Ge-H scission in the SiGe cluster model GeH(SiH$_3$)$_2$-H by H2O, assisted by NH$_3$, in water, 3 additional explicit water molecules, 1 M etchant, direct pathway without adduct formation; ωB97M-V/SMD//B3LYP-D4 (remark: this method missed its lab check; the change with temperature is unreliable; ωB97M-V's barriers for Ge and SiGe are far above those from measured etch rates); Gibbs energy barrier at 80 °C (largest rise from the reactants or any minimum reached first): 155.9 kJ/mol; log10 of the Eyring rate per bond in s⁻¹ (80 °C, 1 mol/L of etchant): -10.2
aqueous cleavage of the Si-Si bond of SiH$_2$-Si on an edge of a ten-atom silicon cage capped with H, as on a (100) face (a cluster model of silicon), by OH⁻ with N(CH$_3$)$_4$⁺, explicit solvation by 3 extra waters, 1 molar etchant in preassociated form, associative channel; ωB97M-V/SMD//B3LYP-D4 (remark: this method missed its lab check; the change with temperature is unreliable); Gibbs energy barrier at 80 °C (largest rise from the reactants or any minimum reached first): 48.7 kJ/mol; log10 of the Eyring rate per bond in s⁻¹ (80 °C, 1 mol/L of preassociated etchant): 5.7
cleavage of the Si–H bond in the silicon cluster model SiH(SiH$_3$)$_2$–H by HF in aqueous solution, 2 additional explicit water molecules, 1 M etchant, associative mechanism; ωB97M-V/SMD//B3LYP-D4 (remark: this method missed its lab check; the change with temperature is unreliable); Gibbs energy barrier at 80 °C (largest rise from the reactants or any minimum reached first): 124.1 kJ/mol; log10 of the Eyring rate per bond in s⁻¹ (80 °C, 1 mol/L of etchant): -5.5
acid hydrolysis of the Cd–S bond in the CdS cluster model Cd(OH)(H$_2$O)$_2$-SH by aqueous H$_3$O⁺, hydrolysis reaction, 3 additional explicit waters, etchant concentration 1 mol/L; ωB97M-V/SMD//B3LYP-D4 (remark: this method missed its lab check; the change with temperature is unreliable; the metal has fewer neighbors than in many solids, so may react far more easily than its film; the metal may hold too few waters; ωB97M-V's barriers on metals are below measured ones); Gibbs energy barrier at 80 °C (largest rise from the reactants or any minimum reached first): 53.6 kJ/mol; log10 of the Eyring rate per bond in s⁻¹ (80 °C, 1 mol/L of etchant): 4.9; Gibbs energy barrier at 160 °C (largest rise from the reactants or any minimum reached first): 54.2 kJ/mol; log10 of the Eyring rate per bond in s⁻¹ (160 °C, 1 mol/L of etchant): 6.4
wet-chemical oxidation of the Ge-Ge bond in a Ge(OH)F$_2$-GeH$_3$ cluster representing germanium by aqueous HO$_2$⁻, microsolvated by 3 additional H2O, c(etchant) = 1 mol/L, oxidation in multiple steps; ωB97M-V/SMD//B3LYP-D4 (remark: this method missed its lab check; the change with temperature is unreliable; B3LYP-D4 and ωB97M-V disagree, so the saddle may be misplaced; probably too high, as this functional overestimates saddles with a long O-O bond; ωB97M-V's barriers for Ge and SiGe are far above those from measured etch rates); Gibbs energy barrier at 80 °C (largest rise from the reactants or any minimum reached first, even off the path): 88.7 kJ/mol; log10 of the Eyring rate per bond in s⁻¹ (80 °C, 1 mol/L of etchant): -0.3
Si-Br bond cleavage in Si(SiH$_3$)$_3$-Br (cluster model of halogen-etched Si) by aqueous OH⁻, 4 additional explicit water molecules, 1 M etchant, direct pathway without adduct formation; ωB97M-V/SMD//B3LYP-D4 (remark: this method missed its lab check; the change with temperature is unreliable; rough, as its top isn't a saddle); Gibbs energy barrier at 80 °C (largest rise from the reactants or any minimum reached first): 40.5 kJ/mol; log10 of the Eyring rate per bond in s⁻¹ (80 °C, 1 mol/L of etchant): 6.9
aqueous-phase reaction in which peroxyacetic acid oxidizes the Ge-Ge bond of the germanium model cluster Ge(GeH$_3$)(OH)$_2$-GeH$_3$, microsolvated by 3 additional H2O, c(etchant) = 1 mol/L, oxidation in multiple steps; ωB97M-V/SMD//B3LYP-D4 (remark: this method missed its lab check; the change with temperature is unreliable; B3LYP-D4 and ωB97M-V disagree, so the saddle may be misplaced; probably too high, as this functional overestimates saddles with a long O-O bond; ωB97M-V's barriers for Ge and SiGe are far above those from measured etch rates); Gibbs energy barrier at 80 °C (largest rise from the reactants or any minimum reached first): 113.2 kJ/mol; log10 of the Eyring rate per bond in s⁻¹ (80 °C, 1 mol/L of etchant): -3.9
the aqueous cleavage of the Si-Si bond of SiH(NH2)2-SiH3 (a cluster model of silicon-rich nitride) by HF, 3 further explicit waters, etchant at 1 mol/L, associative path; ωB97M-V/SMD//B3LYP-D4 (remark: this method missed its lab check; the change with temperature is unreliable; probably overstates the barrier, as another protonated group would leave first); Gibbs energy barrier at 80 °C (largest rise from the reactants or any minimum reached first): 62.1 kJ/mol; log10 of the Eyring rate per bond in s⁻¹ (80 °C, 1 mol/L of etchant): 3.7
the aqueous cleavage of the Si-Si bond of SiH(SiH3)2-SiH3 (a cluster model of silicon) by water, 6 further explicit waters, in pure water, associative path; ωB97M-V/SMD//B3LYP-D4 (remark: this method missed its lab check; the change with temperature is unreliable); Gibbs energy barrier at 80 °C (largest rise from the reactants or any minimum reached first): 150.4 kJ/mol; log10 of the Eyring rate per bond in s⁻¹ (80 °C, in pure water): -9.4; Gibbs energy barrier at 160 °C (largest rise from the reactants or any minimum reached first): 165.4 kJ/mol; log10 of the Eyring rate per bond in s⁻¹ (160 °C, in pure water): -7.0
Al–N bond cleavage in AlCl2(H2O)-NHAl(OH)2(H2O) (a cluster model of AlN) by HF2⁻ in aqueous solution, explicit solvation by 3 further H2O, 1 mol dm⁻³ etchant, mechanism in which the metal first coordinates the new ligand; ωB97M-V/SMD//B3LYP-D4 (remark: this method missed its lab check; the change with temperature is unreliable; the metal has fewer neighbors than in many solids, so may react far more easily than its film; the metal may hold too few waters; ωB97M-V's barriers on metals are below measured ones; forms with a further bridge, which can be much lower, were left out); Gibbs energy barrier at 80 °C (largest rise from the reactants or any minimum reached first): 44.0 kJ/mol; log10 of the Eyring rate per bond in s⁻¹ (80 °C, 1 mol/L of etchant): 6.4
OH⁻-induced Si–Si cleavage of SiH$_2$(SiH$_3$)-SiH$_3$ in water (cluster model for Si), 4 additional explicit water molecules, 1 M etchant, associative mechanism; ωB97M-V/SMD//B3LYP-D4 (remark: this method missed its lab check; the change with temperature is unreliable); Gibbs energy barrier at 80 °C (largest rise from the reactants or any minimum reached first): 57.6 kJ/mol; log10 of the Eyring rate per bond in s⁻¹ (80 °C, 1 mol/L of etchant): 4.3
OH⁻/N(CH$_3$)$_4$⁺-driven aqueous cleavage of the Si-O bond in the SiO_xN_y model cluster Si(NH$_2$)(OH)$_2$-OSiH$_3$, explicit solvation by 3 extra waters, 1 molar etchant in preassociated form, associative channel; ωB97M-V/SMD//B3LYP-D4 (remark: this method missed its lab check; the change with temperature is unreliable); Gibbs energy barrier at 80 °C (largest rise from the reactants or any minimum reached first): 51.0 kJ/mol; log10 of the Eyring rate per bond in s⁻¹ (80 °C, 1 mol/L of preassociated etchant): 5.3